Computed values

| Formula | Space group | Case | Method | Remark | Result |
|---|---|---|---|---|---|
| the reaction Ni(CH3CH(CH2)CH3)Cl* → Ni(CH3C(CH2)CH3)Cl* + H* on Al-terminated NiAl(100) | - | - | optB88-vdW//rev-vdW-DF2 | this method puts whole depositions too far uphill; a bond is so stretched that an adsorbate may be little more than its pieces | reaction energy E_rxn, non-interacting separate adsorbates -0.35 eV |
| amorphous GeS2 | - | one triplet O2 molecule, at one cell's lowest site, centred 2.77 Å from the nearest atom of the undisturbed glass, closest contact O to S 3.29 Å, at rest | r²SCAN+rVV10 | a learned potential made the glass; the search can miss sites where the gas takes an electron or reacts | rigid-host harmonic ω_max of the guest 1600 1/cm; ω_harm of the guest (2nd highest mode, fixed host) 110 1/cm; 3rd highest harmonic frequency of the guest (host atoms fixed) 90 1/cm; rigid-host harmonic frequency ω of guest mode 4 (in descending order of frequency) 70 1/cm; rigid-host harmonic frequency ω of guest mode 5 (in descending order of frequency) 60 1/cm; rigid-host harmonic frequency ω of guest mode 6 (in descending order of frequency) 30 1/cm |
| the aqueous cleavage of the Si-Ge bond of SiH2(OH)-GeH3 (a cluster model of SiGe) by HF with H3O⁺ | - | 3 further explicit waters, etchant at 1 mol/L, its parts already together, associative path | ωB97M-V/SMD//B3LYP-D4 | this method missed its lab check; ωB97M-V's barriers for Ge and SiGe are far above those from measured etch rates | Gibbs free energy barrier at 25 °C (largest rise from the reactants or any preceding minimum) 83.8 kJ/mol; common logarithm of the transition-state theory (TST) rate per bond per second with 1 molar pre-associated etchant at 25 °C -1.9 |
| H2* on Al/Rh-terminated RhAl(110) precovered with 8.9 CH3/nm² | - | A = 1.01 nm² | RPBE//rev-vdW-DF2 | a rough estimate, and no saddle | molecular penetration barrier of the covering layer, gas-phase reference 0.70 eV |
| amorphous In-Ga-Zn oxide (In:Ga:Zn = 1:4:1) | - | O atom (bonded to 1 In, 1 Ga and 1 Zn at 1.82 to 2.10 Å), defect-free, quenched sample 7 | LAK on r²SCAN geometries | such values missed their lab check; a learned potential made the glass | NQCC C_Q for ¹⁷O 5.17 MHz |
| ZrO2:Er (Pca2₁, 6.25% cation-site substitution, 1.56% of O sites vacant for charge balance) | - | +2% biaxial strain relative to the polar phase's (001) plane, lowest-energy orientation for this phase, one Zr30Er2O63 SQS cell | r²SCAN+rVV10 | - | effective coordination number around Er 6.3; mean bond length around Er 2.264 angstrom; effective coordination number around Zr 6.5; mean bond length around Zr 2.150 angstrom; effective coordination number around O 3.3; mean bond length around O 2.155 angstrom |
| a-InZnO (In:Zn = 2:1) | - | O atom (bonded to 3 In and 1 Zn; 3.08 Å from the defect) at an O vacancy holding one H (charge -1; as H on metal; the missing O was bonded to 3 In; nearest metals In at 1.8 Å, In at 2.1 Å, In at 2.7 Å, In at 3.5 Å and In at 3.6 Å) | HSE06 on r²SCAN geometries | such values missed their lab check; a learned potential made the glass; it may ionize in a larger cell; metals trap two of the electrons, and in HSE06 such forms are almost never as stable as charge +1 | NQCC C_Q for ¹⁷O -2.15 MHz |
| Si | - | Zn(Si)–S(Si) complex, charge +1, spin 1/2, about Cs symmetry, nucleus: S with 3 Si at 2.34 to 2.35 Å and 1 Zn at 2.59 Å, part of the defect, 4.03 Å from the atom with the most spin | HSE06 | probably depends on the cell's size; the isotropic part lacks core polarization | A_iso(³³S) -1.82 MHz; uniaxial hyperfine constant (A∥ − a)/2 of sulfur-33 0.56 MHz |
| CH2CHCC(ads) → CHCHCC(ads) + H(ads) on Ti5Si3(0001) with mixed Si/Ti termination | - | - | rev-vdW-DF2 | not checked against measurements; the program warned about an electronic state | reaction energy E_rxn, non-interacting separate adsorbates -0.78 eV |
| AlSb | F-43m | Ba on Al's site | HSE06 | not checked against measurements | E_ZPL (electron capture, initial charge 0) 1.08 eV |
| HfSSe over HfS2 (Se, Hf and S planes from the bottom up) under AbC AbC-to-AbC BcA sliding | - | stacking order: bottom → top, anions: uppercase, in-plane lattices: strained to match | LDA | not checked against measurements; the LDA lacks long-range dispersion | layer–layer binding energy E_b in the AbC AbC stacking 13.17 meV Å⁻² |
| OH-terminated α-cristobalite SiO2(101) bearing 4.9 single Si–OH groups per square nanometer | - | C atom (in C13H17O4Zr; bonded to H, 2 C and Zr; C-C 1.49 to 1.53 Å, C-Zr 2.30 Å) of the adsorbed product of the step O-Zr(MeCp)2(OMe)* + O3 → O-Zr(MeCp)(OMe)(MeCpO3)* (earlier: Zr(MeCp)2Me(OMe) binds at O-H and loses Me as CH4), adsorption density 0.61 nm⁻² | r²SCAN ΔSCF on r²SCAN+rVV10 geometries | not checked against measurements; the product may have lower forms | core-level C 1s binding-energy shift (relative to C bonded to H, 2 C and Zr in gaseous Zr(MeCp)2Me(OMe), a mean over 4 such atoms) -0.08 eV; initial-state part of the C 1s shift (relative to C bonded to H, 2 C and Zr in gaseous Zr(MeCp)2Me(OMe), a mean over 4 such atoms) 0.54 eV; final-state (screening) part of the C 1s shift (relative to C bonded to H, 2 C and Zr in gaseous Zr(MeCp)2Me(OMe), a mean over 4 such atoms) -0.62 eV |
| oxidative attack of Br2 on the Al–As bond of the Al(OH)2(H2O)–AsH2 cluster model of AlAs in water | - | 1 M etchant, +3 explicit H2O, multi-step oxidation | ωB97M-V/SMD//B3LYP-D4 | this method missed its lab check; no saddle was found, so a constrained structure stands in for it; includes the metal's uptake of water; the metal may hold too few waters | electronic energy of the first transition state relative to the separated reactants (As-Br forms and Br-Br breaks) -62.7 kJ/mol; electronic energy of transition state 2, where the arsenic–oxygen bond forms, relative to infinitely separated reactants -287.1 kJ/mol |
| step SiFCH3* → CH3* + SiF* on the tetragonal polymorph of MoSi2, (110) facet, Mo/Si-terminated | - | - | r²SCAN+rVV10//rev-vdW-DF2 | not checked against measurements | reaction energy E_rxn, non-interacting separate adsorbates 0.34 eV |
| AlN | - | V(Al)–Ga(Al) complex, charge 0, spin 3/2, about Cs symmetry, nucleus: Al with 4 N at 1.87 to 1.89 Å, 1.88 Å from the atom with the most spin, mean of 2 alike | PBEsol on HSE06 geometries | the isotropic part lacks core polarization | ²⁷Al Fermi contact coupling A_iso -6.39 MHz; ²⁷Al dipolar hyperfine coupling b (A_∥ = a_iso + 2b) 0.41 MHz |
| 4H-SiC | P63mc, no. 186 | Au(Si) defect, 4H polytype, charge 0, spin 3/2, on the hexagonal site of Si, about C3v symmetry, nucleus: C with 4 Si at 1.87 to 1.89 Å, 4.8 Å from the atom with the most spin, mean of 3 alike | DD-PBE0 on HSE06 geometries | - | isotropic HFCC for ¹³C 3.81 MHz; dipolar part of the ¹³C hyperfine interaction, (A∥ − A_iso)/2 1.02 MHz; local spin population from Voronoi analysis 0.027 electrons |